Simulation summary

formula  space group  method  remark  result
LiBeSb  P4/nmm  PET-OMat-S (machine-learned potential)  -  lowest Γ-point phonon frequency excluding acoustic modes (imaginary reported as negative) 19.84 cm-1
WRe  Pm-3m  r2SCAN  doubtful  mean Fermi speed 6.437 10⁵ m/s